| compound | method | remark | result |
|---|---|---|---|
| InxGa1−xN (x = 0.3125)/GaN heterostructure (substrate: ZnO(0001)) | HSE06+SOC | - | conduction band offset of GaN with respect to In0.3125Ga0.6875N 0.746 eV; calculated band gap of In0.3125Ga0.6875N 1.977 eV; calculated band gap of GaN 3.036 eV |
| In0.375Al0.625As0.5Sb0.5/GaAs1−xSbx (x = 0.875) heterostructure (substrate: InAs(001)) | HSE06+SOC | - | conduction band offset of GaAs0.125Sb0.875 with respect to In0.375Al0.625As0.5Sb0.5 -0.274 eV; valence band offset of In0.375Al0.625As0.5Sb0.5 with respect to GaAs0.125Sb0.875 -0.465 eV; calculated band gap of In0.375Al0.625As0.5Sb0.5 1.226 eV; calculated band gap of GaAs0.125Sb0.875 0.487 eV |
| GaAs0.125P0.875/In0.0625Al0.9375P on GaP0.9375Sb0.0625(110) | HSE06+SOC | - | conduction band offset of In0.0625Al0.9375P with respect to GaAs0.125P0.875 -0.549 eV; valence band offset of GaAs0.125P0.875 with respect to In0.0625Al0.9375P 0.612 eV; calculated band gap of GaAs0.125P0.875 2.143 eV; calculated band gap of In0.0625Al0.9375P 2.207 eV |
| InP/Cd0.3125Mg0.6875S0.125Se0.875 heterostructure (substrate: InP(110)) | HSE06+SOC | this method failed a lab check: barrier for electrons | conduction band offset of Cd0.3125Mg0.6875S0.125Se0.875 with respect to InP 0.342 eV |